Computed values

HSE06 predicts that Sr$_2$MnMoO$_6$ (I4/m) (remark: doubtful) has a net magnetic moment μ of 0.1 μB/atom.
PBEsol+DMFT predicts that FeCo$_2$Pd$_5$ (Cmmm) has a largest paramagnetic-state d-shell local moment at long times of 2.904 μB and a maximum equal-time d-shell moment of 3.022 μB.